1. the reaction Al(Cp)* → Al* + (Cp)* on Al-terminated Ni2Al3(10-11): optB88-vdW//rev-vdW-DF2 (remark: this method puts whole depositions too far uphill) reaction energy (each species adsorbed separately) -0.85 eV
2. a-Al₂SiO₅, reaction Si-O + HCl → Si-Cl + H-O of one molecule with one Si-O bond, at the top of the reaction barrier for one typical 1.61 Å bond, first shell of attacked Si: 4 O, of departing O: 2 Si, starting angle at O 144°: r2SCAN+rVV10 (remark: a learned potential made the glass; other bonds change too) Bader charge of the attacked Si 3.12 e, Bader charge of the leaving O -1.49 e, Bader charge of the molecule's Cl -0.74 e, Bader charge of the transferred H 0.67 e